crystal  symmetry  system  observed  functional  calculated band gap E_g [eV]
monoclinic GaAl₂P₃  Cc, no. 9  -2% uniaxial strain along [100]  -  DD-PBE0  1.99
rhombohedral ordered Ge₁.₅Si₁.₅N₄  R3, no. 146  +1.5% uniaxial strain along [0001]  -  HSE06  4.63
tetragonal CrP  I4₁md, no. 109  on the lattice of VP  -  PBEsol  0.00
FeCo2Ni2  R3m  +1.5% biaxial strain in the (0001) plane  -  HSEsol  0.00
MnNiSn  Cmcm  -  -  HSE06  0.00
trigonal CrGaF₆  P3̄, no. 147  -  -  HSE06  4.88
tetragonal RhCo₂Ni₂Al₅  P4/mmm, no. 123  -  -  HISS  0.00
rhombohedral ordered Hf₀.₆Ti₀.₄O₂  R3̄m, no. 166  -  -  HSE06  3.25
rhombohedral Al₅NAs₂Bi₂  R3m, no. 160  on the lattice of Al5NAs2Sb2  -  HSE06  0.00
orthorhombic Ir₃Fe₃Pd  Cmcm, no. 63  at 9 GPa  -  PBEsol+DMFT  0.00
Ge2SnCl7F  Cm  -  -  rev-vdW-DF2  1.75
Sc2IrCu  Fm-3m  -  -  HSE06  0.00
monoclinic MgBeSnPbAs₄  C2, no. 5  I-4 order  -  r2SCAN  0.58
ZrV2O6  Cm  spins parallel  -  PBEsol  0.00
orthorhombic CaLaAuSSe₂  Cmcm, no. 63  at 6 GPa  -  HSE06  1.97
Zr2GeC MAX phase  P63/mmc  +0.75% biaxial strain in the (0001) plane  -  MS2  0.00
Cs2InBiBr6  Fm-3m  +2% biaxial strain in the (001) plane  -  HSE06  1.58
Mg3Y2CuAu  Amm2  -  -  MN15-L  0.00
rhombohedral K₂TaNbO₆  R3m, no. 160  -  KTa0.5Nb0.5O3 (alloy): band gap = 3.6 eV  GW (G0W0 from r2SCAN)  3.58
orthorhombic Nb₄Au  Fmmm, no. 69  -1.2% uniaxial strain along [001]  -  r2SCAN  0.00
monoclinic KLiPb₂S₃  Cm, no. 8  -  -  HSE06  2.18
VSn3Se5Te3  P3m1  -  -  rVV10  0.00
orthorhombic Cs₂TlPO₄  Imm2, no. 44  -  -  QSGW  6.82
triclinic InGaB₂As₄  P1, no. 1  +0.75% biaxial strain in the (001) plane  -  HSE06  0.86
C14H12Cl6Si2  P-1  at 0.5 GPa  -  DD-PBE0  6.64
orthorhombic SnBrI  Pnma, no. 62  +0.5% biaxial strain in the (001) plane  -  evGW0@PBEsol  3.38
monoclinic RbSc₅Te₄Se₄  Cm, no. 8  +3.6% biaxial strain in the (001) plane  -  HSE06  1.59
rhombohedral Sb₄Te₂S  R3̄m, no. 166  -  -  LDA  0.00
monoclinic Ba₂Ni₂Sn  C2/c, no. 15  -  -  r2SCAN  0.00
t-HfO₂  -  +3% shear strain between [001] and [110]  HfO2 (phase not stated): band gap = 5.6 eV (approximate, gate dielectric)  HSE06  6.40
orthorhombic Sc₃CAs  Cmcm, no. 63  -  -  HSE06  0.00
orthorhombic BAl₆P₂As₅  Imm2, no. 44  +0.5% biaxial strain in the (001) plane  -  PBEsol  0.57